Simulation summary

| Compound | Symmetry | System | Functional | Remark | Result |
|---|---|---|---|---|---|
| CsCl-type LiPd | Pm-3m | (110) surface, 4.2 Å film | PBEsol | - | mean density of states in a window of roughly ±0.2 eV centred on EF 0.473 states/eV per atom |
| copper antimonide (Cu₂Sb) | - | (001)-cut slab, thickness of about 12 Å, with substitution of the outermost Sb by Ge | PBE | - | mean density of states in a window of roughly ±0.2 eV centred on EF 0.309 states/eV per atom |
| ε-TaN (101̄1) surface | P6̄2m | 9.7 Å thick | PBE | - | mean density of states in a window of roughly ±0.2 eV centred on EF 0.344 states/eV per atom |
| LiIrGa₂ intermetallic | - | (110)-cut slab, thickness of about 8 Å, with substitution of the outermost Li by Cd | PBEsol | - | mean density of states in a window of roughly ±0.2 eV centred on EF 0.423 states/eV per atom |
| ZrMoCN | P3m1 | (11-20) surface, 4.5 Å film | LDA | - | mean density of states in a window of roughly ±0.2 eV centred on EF 0.879 states/eV per atom |
| NiSi2 | Fm-3m | - | vdW-DF-cx | - | mean density of states in a window of roughly ±0.2 eV centred on EF 0.297 states/eV per atom; average Fermi velocity 6.940 10⁵ m/s |
| L21 TiRu₂Al (110) surface | - | 12.8 Å thick | LDA | - | mean density of states in a window of roughly ±0.2 eV centred on EF 0.721 states/eV per atom |
| WPb₂ intermetallic | P6₂22 | (0001) face, 7.6 Å thick | optB86b-vdW | - | mean density of states in a window of roughly ±0.2 eV centred on EF 1.353 states/eV per atom |
| tungsten hafnium oxide (WHfO₄) | Pmn2₁ | (100) face, 9.1 Å thick | PBE | - | mean density of states in a window of roughly ±0.2 eV centred on EF 0.258 states/eV per atom |
| platinum nickel silicide (PtNiSi₂) | Pmn2₁ | (100) face, 3.5 Å thick | RPBE | - | mean density of states in a window of roughly ±0.2 eV centred on EF 0.636 states/eV per atom |
| B2 NiAl | Pm-3m | (110) surface, 10.1 Å film | PW91 | - | mean density of states in a window of roughly ±0.2 eV centred on EF 0.506 states/eV per atom |
| thorium palladium silicide (ThPd₂Si₂) | I4/mmm | (100) face, 6.3 Å thick | LDA | - | mean density of states in a window of roughly ±0.2 eV centred on EF 0.582 states/eV per atom |
| TiIrO4 | Cmmm | (010) surface, 9.7 Å film | RPBE | - | mean density of states in a window of roughly ±0.2 eV centred on EF 0.476 states/eV per atom |
| PtPd | I41/amd | (110) surface, 5.6 Å film | PBE | - | mean density of states in a window of roughly ±0.2 eV centred on EF 2.283 states/eV per atom |
| platinum telluride (PtTe) | R3̄m | nanosheet, N = 4 layers | r²SCAN+rVV10 | - | mean density of states in a window of roughly ±0.2 eV centred on EF 0.451 states/eV per atom |
| ordered Hf₀.₅Zr₀.₅Au₂ (100) surface | C2/m | 17.4 Å thick | PBE | - | mean density of states in a window of roughly ±0.2 eV centred on EF 0.801 states/eV per atom |
| Ta3Nb2 | C2/m | (001) surface, 10.3 Å film | PBEsol | - | mean density of states in a window of roughly ±0.2 eV centred on EF 1.199 states/eV per atom |
| CrB-type CaSi (001) surface | - | 11.7 Å thick | PBEsol | doubtful | mean density of states in a window of roughly ±0.2 eV centred on EF 0.234 states/eV per atom |
| CoNiGeSi (010) surface | Pmn2₁ | 15.9 Å thick | PBE | - | mean density of states in a window of roughly ±0.2 eV centred on EF 0.666 states/eV per atom |
| Pt2GeSi | - | (100) film, about 7 Å thick ({110} on the underlying tetragonal axes) | PBE | - | mean density of states in a window of roughly ±0.2 eV centred on EF 0.270 states/eV per atom |
| zinc-blende Sn₀.₅Ge₀.₅ | - | - | LDA | doubtful | mean density of states in a window of roughly ±0.2 eV centred on EF 0.073 states/eV per atom |
| Ni3Al4 | C2/m | - | LDA | - | mean density of states in a window of roughly ±0.2 eV centred on EF 0.500 states/eV per atom |
| ordered Hf₀.₅Ti₀.₅B (100) surface | Pmn2₁ | 4.7 Å thick | PBE | - | mean density of states in a window of roughly ±0.2 eV centred on EF 0.842 states/eV per atom |
| Zr₂CS MAX phase (112̄0) surface | - | 3.4 Å thick | PBE | - | mean density of states in a window of roughly ±0.2 eV centred on EF 0.623 states/eV per atom |
| WAl₄ intermetallic | I4/m | - | PBE | - | mean density of states in a window of roughly ±0.2 eV centred on EF 0.515 states/eV per atom |
| WGeSi | Cmcm | - | PW91 | - | mean density of states in a window of roughly ±0.2 eV centred on EF 0.178 states/eV per atom |
| 1T-CoTe₂ | - | nanosheet, N = 2 layers | PBE | - | mean density of states in a window of roughly ±0.2 eV centred on EF 0.636 states/eV per atom |
| Li | - | (11-20) film, about 8 Å thick | PBE | - | mean density of states in a window of roughly ±0.2 eV centred on EF 0.523 states/eV per atom |
| FeCoNi intermetallic | Imm2 | (010) face, 8.8 Å thick | r²SCAN | - | mean density of states in a window of roughly ±0.2 eV centred on EF 0.897 states/eV per atom; spin polarization near EF -70.07 %; largest local magnetic moment (spin contribution) 3.071 μ_B |
| ordered Sb₀.₅PAs₀.₅Ga | Imm2 | - | PBEsol | - | mean density of states in a window of roughly ±0.2 eV centred on EF 0.162 states/eV per atom |
| SiO₂ | - | (100)-cut slab, thickness of about 10 Å, with substitution of the outermost O by Se | revPBE | - | mean density of states in a window of roughly ±0.2 eV centred on EF 0.067 states/eV per atom |
| HfWN2 | P-6m2 | (11-20) surface, 8.8 Å film | PBE | - | mean density of states in a window of roughly ±0.2 eV centred on EF 0.475 states/eV per atom |